Computed values

DFT (r2SCAN) gives the Sn2CdTe3 (100) surface (I4/mmm) (6.6 Å slab) an E_vac − EF of 4.4 eV.

DFT (r2SCAN) predicts that the GaZn5Ca6 (010) surface (Cmmm) (22.9 Å slab) has an E_vac − EF of 3.1 eV.

hybrid DFT (HSE06) gives the Ga2AgRh2 (100) surface (P4/mbm) (14.2 Å slab) an E_vac − EF of 4.3 eV.

DFT (PBEsol) gives a thin film exposing the (11-20) face of RhBaTeO6 (ca. 8 Å thick, in the ordered crystal's own setting, outermost O sites occupied by S) an E_vac − EF of 5.4 eV.